r2SCAN predicts that CaAlPO (space group Pmc21) (remark: without LO-TO splitting) has a highest phonon wavenumber at q = 0 (without LO–TO splitting) of 674 1/cm.

r2SCAN predicts that MnVS3 (space group P21/m) has an ω_max of 404 1/cm.

r²SCAN+rVV10 predicts that C12H24CaCl2N6O7 (space group C2) has a vibrational Helmholtz free energy at 50 K of 211 meV/atom, a vibrational Helmholtz free energy at 100 K of 210 meV/atom, a vibrational Helmholtz free energy at 200 K of 203 meV/atom, a vibrational Helmholtz free energy at 298 K of 192 meV/atom, a vibrational Helmholtz free energy at 600 K of 140 meV/atom and a vibrational Helmholtz free energy at 1000 K of 34 meV/atom.

r2SCAN predicts that K3Nb3O6(BO3)2 (space group P31m) (remark: signs depend on the cell's orientation) has a piezo coefficient d11 of -1.7 pC/N, a piezo coefficient d15 of -9.4 pC/N, a piezo coefficient d31 of 6.7 pC/N and a piezo coefficient d33 of -36.7 pC/N.